Computed values

DFT (r2SCAN) run on Sc substituting for Al at the Σ11 (113)[1-10] symmetric tilt grain boundary in L12 Al3Sc, substituting on the most open Al site, one antisite atom per 1.11 nm² (remark: not checked against measurements) finished: segregation energy from a substitutional site in bulk Al3Sc (negative if bound) = -0.50 eV